crystal & space group & functional & E_form [eV atom⁻¹] \\
\hline
Al4Cu2NiPt & Pmmm & MS2 & -0.53 \\